## Al2AsP (R3m)
MACE-MPA-0 (machine-learned potential) results
remark: without LO-TO splitting
highest optical phonon frequency at Γ: 396 1/cm